Simulation summary

When a Zn atom (neighbours O at 1.89, 1.90 and 2.06 Å; H at 1.71 Å; nearest metal Zn at 3.08 Å; 1.71 Å from the defect) at an O vacancy holding one H (charge +1; as H on metal; the missing O was bonded to 2 In and 2 Zn; nearest metals Zn at 1.8 Å, In at 2.1 Å, In at 2.3 Å, Zn at 2.5 Å and In at 3.1 Å) in In-Ga-Zn oxide (amorphous, 1:1:2 metal atomic ratio) is calculated with DFT (r2SCAN) (remark: not checked against measurements; a learned potential made the glass; without the cell's charged background, about 0.2 eV higher per unit of positive charge; with the core hole its sign may differ), the initial-state zinc 1s core-electron binding energy minus its mean value in the film without defects is 0.66 eV and the ΔE$_{B}$(Zn 1s, initial state) with respect to the same site in the defect-free cell is 0.84 eV.
We ran LAK + Boltzmann transport with a constant mean free path on Pu2C3-type Y$_{2}$C$_{3}$ (r2SCAN structure) (remark: not checked against measurements) and found that its orbital MR (B ⊥ I, Bλ = 100 T nm, three-axis average) is 3.4 %, its orbital MR (B ⊥ I, Bλ = 1000 T nm, three-axis average) is 110 %, its orbital LMR at B × MFP = 100 T nm (mean of three axes) is 0.83 % and its orbital LMR at B × MFP = 1000 T nm (mean of three axes) is 9.2 %.
When the gas-phase reaction Si(iPr)Cl3 → SiCl3 + iPr is calculated with a collision-limit estimate on CCSD(T)//PBE0-D3(BJ) (remark: not checked against measurements), the log10 of an upper bound on the high-pressure rate constant in s⁻¹ at 200 °C is -20.8, the log10 of an upper bound on the high-pressure rate constant in s⁻¹ at 300 °C is -13.6 and the log10 of an upper bound on the high-pressure rate constant in s⁻¹ at 400 °C is -8.7.
We ran HSE06//r²SCAN+rVV10 on the removal of one surface atom as InBr3(g) on originally adsorbate-free bixbyite In$_{2}$O$_{3}$(111) following oxygen-to-bromine exchange (3.4 O removed per nm², 2 Br added per O removed) (1.78 nm² cell) (remark: not checked against measurements; a rebuilt layer, which a real surface needn't reach; an upper bound) and found that its ΔE$_{rem}$ (minimum over sites found, any ligands supplied by the surface) is 1.35 eV.
When a two-atom system of uncharged P and Re in free space (lowest electronic state found, relative to the separate atoms) is calculated with scalar-relativistic PBE0 (remark: not checked against measurements; lacks spin-orbit coupling, which matters here), the interatomic potential energy U(r) at r = 0.9 Å is 194.1 eV, the interatomic potential energy U(r) at r = 1 Å is 120.5 eV, the interatomic potential energy U(r) at r = 1.1 Å is 75.76 eV, the interatomic potential energy U(r) at r = 1.2 Å is 48.16 eV, the interatomic potential energy U(r) at r = 1.3 Å is 29.85 eV and the interatomic potential energy U(r) at r = 1.4 Å is 17.27 eV.
When B on Si's site next to Ga on Si's site in α-quartz SiO2 (P3221) (charge -1, spin 1/2, about C1 symmetry) is calculated with r²SCAN on HSE06 geometries, the total boron spin population is -0.02 electrons, the total gallium spin population is -0.01 electrons, the total oxygen spin population is 1.02 electrons and the total silicon spin population is 0.00 electrons.
When an isolated Cu adatom on Cu(100) with 0.25 ML of Si substituted into the surface layer is calculated with DFT-PBEsol (remark: not checked against measurements; the added element's arrangement is assumed), the hopping barrier along the easiest diffusion direction is 0.843 eV and the energy barrier for the exchange mechanism with a surface atom is 0.315 eV.
We ran ωB97M-V//ωB97X-D3(BJ) on the electron-induced dipolar dissociation of gaseous CClBr$_{2}$I into I⁻ and CClBr$_{2}$⁺ (remark: not checked against measurements) and found that its thermochemical threshold at 0 K is 6.50 eV.
We ran r²SCAN+rVV10//rev-vdW-DF2 on Al$_{3}$Sc(111) slab with Al/Sc termination and an Al(CH$_{3}$) adsorbate layer (1.16 nm² cell) (remark: not checked against measurements) and found that its E$_{form}$ per adsorbate (mean, 0.9 nm⁻², reference states Al(s), CH$_{4}$(g), H$_{2}$(g)) is 0.03 eV, its E$_{form}$ per adsorbate (mean, 3.4 nm⁻², reference states Al(s), CH$_{4}$(g), H$_{2}$(g)) is 0.07 eV, its E$_{form}$ per adsorbate (mean, 5.2 nm⁻², reference states Al(s), CH$_{4}$(g), H$_{2}$(g)) is 0.16 eV, its E$_{form}$ per adsorbate (mean, 6.9 nm⁻², reference states Al(s), CH$_{4}$(g), H$_{2}$(g)) is 0.14 eV, its E$_{form}$ per adsorbate (mean, 8.6 nm⁻², reference states Al(s), CH$_{4}$(g), H$_{2}$(g)) is 0.26 eV and its E$_{form}$ per adsorbate (mean, 10.3 nm⁻², reference states Al(s), CH$_{4}$(g), H$_{2}$(g)) is 0.38 eV.
When H solute at the CSL-matched Mo(110)‖Ti(0001) interface (one solute atom per 1.05 nm², matched at 15:14 surface cells, rotated by 0.4°, Ti strained by 1.4% and -0.6%) is calculated with DFT (r2SCAN) (remark: not checked against measurements; an idealized interface, with no sites tried inside the Ti; the partner has distorted; the host has moments that may be an artifact), the free-surface segregation energy from an interstitial site in bulk Mo (negative if bound), solute on the Mo fracture surface is -1.39 eV.
When an O atom (neighbours Ga at 1.89 Å (which has 3 O), Ga at 1.97 Å (4 O), In at 2.12 Å (5 O); 2.36 Å from the defect) at an O vacancy (charge +1; the missing O was bonded to 2 In, 1 Ga and 1 Zn; nearest metals Ga at 1.8 Å, Zn at 2.3 Å, In at 2.4 Å, In at 3.1 Å and Ga at 3.7 Å) in low-density a-InGaZnO$_{4}$ model with ρ = 5.24 g·cm⁻³ is calculated with HSE06 on r²SCAN geometries (remark: not checked against measurements; a learned potential made the glass; this form is never the stable one in HSE06), the A$_{iso}$(¹⁷O) is -111 MHz, the ¹⁷O hyperfine principal value (smallest in magnitude) is -100 MHz, the intermediate-magnitude ¹⁷O A-tensor principal component is -100 MHz and the principal value of A(¹⁷O) with the largest magnitude is -134 MHz.
We ran rev-vdW-DF2//r²SCAN+rVV10 on the reaction Ru(tmm)(CO)3 → Ru(tmm)(CO)2* + CO* (Ru(tmm)(CO)3 = tricarbonyl(trimethylenemethane)ruthenium) at a full inhibitor layer of trichloro(propyl)silane (bound by Si(nPr)Cl3 → SiC3H7Cl* + 2 Cl*; 1.3 per nm²) on clean Ru(0001) surface (1.57 nm² cell) (remark: not checked against measurements; the inhibitors move aside, over an unknown barrier) and found that its reaction energy from the separated reactants to the adsorbed products is -3.03 eV.
We ran ωB97X-D3(BJ) on the gas-phase formation of IrHF$_{5}$ and BH$_{2}$F from IrF$_{6}$ and BH$_{3}$ via ligand exchange and found that its interatomic distance R(Ir-H) of the newly created bond in the first product is 1.59 Å, its BO_Mayer(Ir–H) of the new bond in product 1 is 0.88, its Hirshfeld stockholder charge on the first product's iridium atom is 0.77 e, its B–F internuclear separation for the new bond in the second-listed product is 1.32 Å, its Mayer bond index for the B-F bond formed in the second product is 1.21 and its B Hirshfeld charge (product 2) is 0.26 e.
We ran optB88-vdW on rev-vdW-DF2 geometries on an ordered monolayer of the thiol C2H6S (R-SH → RS* + H*, R = ethyl, H* on a surface anion) on TiO$_{2}$(101) (anatase, clean surface) (remark: this kind of calculation missed its lab check; at one density or more, protons moved, so the layer isn't quite the equation's product) and found that its optimal packing density among 2.58, 3.45 and 5.17 (lowest energy per molecule) is 2.58 molecules/nm².
When the splitting of a free, rearranged InHF$_{2}$⁺ ion into neutral InHF and a singly charged fluorine cation is calculated with ωB97M-V//ωB97X-D3(BJ) (remark: not checked against measurements), the D(0 K) is 13.28 eV.
When Zn incorporated on the La sublattice in hexagonal La$_{2}$O$_{3}$ (net spin 2 μB at charge +1 and 1 μB at charge 0) is calculated with HISS + one-dimensional multiphonon theory with HSE06 coupling (remark: the same atoms are lower as another defect; the host also self-traps holes; from an extrapolated curve; such values missed their lab check badly, and real capture can be far faster), the direct nonradiative multiphonon hole capture cross section at T = 300 K, initial charge state 0 is 3.5e-15 cm².
When the reaction Si(nBu)(OH)3 → C4H11O3Si* + H* (by O-H scission; Si(nBu)(OH)3 = butyltrihydroxysilane) on non-crystalline Al$_{2}$O$_{3}$ with 7.2 surface OH groups per square nanometer (1.11 nm² cell) is calculated with HSE06-D3(BJ)//r²SCAN+rVV10 (remark: not checked against measurements; one patch of a glass that a learned potential made; the slab has a lower form), the reaction energy from the separated reactants to the adsorbed products is -1.60 eV.
When the decomposition step of surface-bound cyclic CCCHCH(O)CHCH to cyclic CCCCHCH(O)CH plus adsorbed H on Mo(110) is calculated with rev-vdW-DF2 (remark: this method missed its lab check), the activation energy (E$_{a}$) relative to the adsorbed reactant state is 1.34 eV.
When a two-atom system of uncharged Se and Au in free space (lowest electronic state found, classical scattering by the repulsive part of the potential, by centre-of-mass energy) is calculated with scalar-relativistic ωB97M-V (remark: not checked against measurements), the MTCS at 100 eV is 4.85 Å², the MTCS at 300 eV is 3.21 Å², the MTCS at 1000 eV is 1.83 Å² and the MTCS at 3000 eV is 1.01 Å².
We ran r²SCAN+rVV10 on the reaction H(surface) + 1/2 Cl2(g) → Cl(surface) + 1/2 H2(g) on Si(100) 2×1 with both atoms of every dimer bearing one H, and Cl in place of 6.8 H per nm² (1.18 nm² cell) (remark: this method missed its lab check on metals) and found that its coverage-averaged reaction energy, 0 → this coverage is -1.77 eV.
When the reactant complex of the gas-phase protolysis MoOCl4 + HN(CH3)2 → MoO(N(CH3)2)Cl3 + HCl (singlet) is calculated with PBE0-D3(BJ)//ωB97X-D3(BJ) (remark: not checked against measurements), the enthalpy relative to the separated reactants at 298 K is -91.3 kJ mol⁻¹.
When an In atom (bonded to 5 O; to 6 O without the defect; 2.92 Å from the defect) at interstitial H (charge -1; as a hydroxyl; nearest metals Ga at 2.4 Å, In at 2.4 Å, In at 2.7 Å, Ga at 2.9 Å and In at 2.9 Å) in In-Ga-Zn oxide (amorphous, 5:1:3 metal atomic ratio) is calculated with DFT (r2SCAN) (remark: such values missed their lab check, which had only other elements; a learned potential made the glass; the structure isn't a minimum in HSE06; metals trap two of the electrons, and in HSE06 such forms are almost never as stable as charge +1; includes a lasting rearrangement of the glass), the C_Q(¹¹⁵In) is -279 MHz and the quadrupolar asymmetry parameter η$_{Q}$ is 0.12.
When Zr incorporated on the C sublattice in 4H-SiC (4H polytype, quasi-cubic (k) C site, charge +1, 1 unpaired electron, Zr relaxed off the site) is calculated with hybrid DFT (HSE06) (remark: from a small supercell, whose images affect the defect strongly), the zirconium–silicon separation for the 4th closest Si in the combined coordination environment of Zr and its unrelaxed site is 2.65 Å and the Zr–Si bond-stretching force constant (4th closest Si atom among the neighbours of Zr and of its original site) is 6.9 eV/Å².
We ran RPBE//rev-vdW-DF2 on SiHI$_{2}$* ⟶ SiHI* + I* at the Si-terminated (011) facet of RhSi (MnP structure type, lattice constants b < a < c) (remark: not checked against measurements) and found that its ΔE of reaction with adsorbates at infinite separation is -0.16 eV.
We ran transition-state theory on rev-vdW-DF2//r²SCAN+rVV10 on the reaction EtI → I* + C2H5* (EtI = iodoethane) on non-crystalline HfO$_{2}$ with 6.7 surface OH groups per square nanometer (1.19 nm² cell, gas at 10 Pa) (remark: this method missed its lab check on sticking probabilities; one patch of a glass that a learned potential made; with estimated vibrations) and found that its activation energy for reaction out of the adsorbed state from the Arrhenius equation at 250 °C is 1.10 eV, its log10 of the rate constant from the adsorbed state in s⁻¹ at 250 °C is 2.3, its lg(k$_{rev}$/s⁻¹), T = 250 °C is -1.8 and its log₁₀ of the forward reaction rate per surface site (s⁻¹) at 250 °C, back reaction ignored is -3.9.
When the gas-phase reaction H2O + Si(OH)3(Si(OH)3) → SiH(OH)3 + Si(OH)4 (second reactant: a molecular model of an oxygen vacancy, which is an Si-Si bond; surface modeled: silica) is calculated with r²SCAN-D4//ωB97X-D3(BJ) (remark: not checked against measurements), the enthalpy of reaction at 298 K is -136.7 kJ mol⁻¹.
When a two-atom system of uncharged Ti and Xe in free space (lowest electronic state found, classical scattering by the repulsive part of the potential, by centre-of-mass energy) is calculated with scalar-relativistic ωB97M-V (remark: not checked against measurements), the MTCS at 100 eV is 5.00 Å², the MTCS at 300 eV is 2.98 Å², the MTCS at 1000 eV is 1.50 Å² and the MTCS at 3000 eV is 0.762 Å².
When a surface N atom (bonded to H and 2 Si; 0.3 Å below the adsorbate-free surface's top heavy atom) beside reacted HF (split into F (on Si) and H (on N)) on bare β-Si3N4(0001) (coverage 0.67 per nm²) is calculated with r²SCAN ΔSCF on r²SCAN+rVV10 geometries (remark: its lab check passed, but had no case like this; the surface is metastable, as it has a lower form; other products may be lower), the N 1s XPS binding energy referred to the vacuum level of the surface before adsorption and calibrated to a single measured peak is 403.65 eV, the N 1s chemical shift referenced to the substrate's own N 1s line is 1.02 eV, the N 1s CLS in the initial-state approximation, relative to the substrate peak is 0.39 eV and the final-state relaxation term in BE(N 1s) − BE(substrate N 1s) is 0.63 eV.
When CH$_{2}$CO(ads) → CH$_{2}$(ads) + CO(ads) on Co(0001) is calculated with rev-vdW-DF2 (remark: this method missed its lab check), the activation energy (E$_{a}$) relative to the adsorbed reactant state is 0.06 eV and the transition-state level on the energy profile, with the gas-phase reactant as zero is -1.38 eV.
We ran ωB97M-V/SMD//B3LYP-D4 on NH$_{3}$-mediated Si–N bond cleavage in the Si(NHSiH$_{3}$)$_{2}$(OH)-NHSiH$_{3}$ cluster model of SiN_x in water (3 further explicit waters, etchant at 1 mol/L, associative path) (remark: this method missed its lab check; ωB97M-V's Si-N barriers are far below those from measured etch rates) and found that its contribution of the gas-phase electronic energy to Δ‡G at T = 25 °C is 66.8 kJ mol⁻¹, its implicit solvation contribution to the free energy barrier at 25 °C is -45.8 kJ mol⁻¹, its zero-point component ΔE$_{ZPE}$ of the Gibbs activation energy at 25 °C is 13.5 kJ mol⁻¹, its ΔH$_{therm}$ contribution to ΔG‡(25 °C) is -1.2 kJ mol⁻¹ and its −TΔS contribution to ΔG‡ at 25 °C is 56.1 kJ mol⁻¹.
We ran DFT-PBEsol on vacancy-compensated Ca-doped Pca2₁ HfO$_{2}$, Ca on 6.25% of cation sites and vacancies on 3.12% of O sites ((111) film at +2% biaxial strain, one quasi-random Hf30Ca2O62 cell, single domain, axis 1 the long one and 3 along the polarization as counted from fluorite) (remark: not checked against measurements) and found that its effective thin-film piezoelectric coefficient d$_{33}$,f (substrate-clamped, along the surface normal) is 2.71 pm/V.
When the ledge along [1$\bar{1}$0] on the (110)-oriented surface of cubic W (Im$\bar{3}$m) (unreconstructed, one layer high, from the vicinal (5 5 -2) surface with terraces 7.9 Å wide) is calculated with DFT-PBEsol (remark: such dipoles came out smaller than the few measured ones), the step-induced dipole moment μ per edge repeat (μ > 0 lowers the work function) is 0.444 D.